Simulation summary

With r2SCAN meta-GGA, we obtain for LaPtIn intermetallic [P-62m, hexagonal] a shear modulus of elasticity of 31 GPa and a Young's modulus E of 85 GPa.
Calculations on MnFe2Pd intermetallic [Immm, orthorhombic] with r2SCAN meta-GGA yield a shear modulus of elasticity of 70 GPa and a Young's modulus E of 183 GPa.